{"formula": "α-cristobalite SiO2(101) with 4.9 Q3 silanols per nm²", "case": "etch step (*NH)(*O)2SiF + H2O(g) → (*O)2SiF(OH)···*NH2 (H2O adding across the Si-N back bond; NH in place of one of the site's O neighbours), 1.63 nm² cell", "xc": "HSE06-D3(BJ)//r2SCAN+rVV10", "remark": "r2SCAN+rVV10 missed its lab check on barriers", "ΔE‡ relative to the adsorbed state [eV]": 1.58, "energy of the transition state relative to the isolated reactants [eV]": 0.93, "reverse barrier [eV]": 1.05}